Calculated properties

copper cobalt nickel oxide CuCoNiO4 (Imma), neutral Ni_Co center, 28-atom host supercell by HISS (remark: doubtful: the cells may be in different spin or electronic states, so their differences needn't come from the stated change) → calculated widest gap near the Fermi level 0.847 eV, calculated gap between filled and empty levels 0.847 eV